Simulation summary

| compound | space group | system | theory | result |
|---|---|---|---|---|
| Li2HgAl2S5 | C2221 | - | r²SCAN | cell volume per atom 20.8 Å^3/atom |
| Ba2O | Pa-3, cubic | - | r²SCAN | calculated direct band gap 0.27 eV |
| MoN8Ta7 | P-62m, hexagonal | - | r²SCAN | theoretical density 13.55 g/cm³; energy above the lowest-energy combination of other phases 9 meV per atom; cohesive energy 7.48 eV atom⁻¹; density of states at the Fermi energy 0.18 per eV per atom |
| Na2AgAs | Cmcm | (110) surface | r2SCAN+rVV10 | surface energy 0.53 J m-2 |